DFT results

ordered CsCu3STe0.5Se0.5 (space group Cm); GGA-PBEsol; volume per atom: 29 Å3/atom
NiAl4 (space group I4/mmm); LDA; volume per atom: 14 Å3/atom